Task: estimate the r²SCAN on HSE06 geometries result for a complex of nitrogen replacing oxygen and sodium replacing magnesium in B1 magnesium oxide (charge -1, spin 1/2, about C4v symmetry, nucleus: Na with 5 O at 2.19 to 2.22 Å and 1 N at 2.21 Å, part of the defect, 2.21 Å from the atom with the most spin).
Answer: quadrupole coupling eQVzz/h of ²³Na 1.57 MHz and net spin on the atom (in its Voronoi cell) 0.033 electrons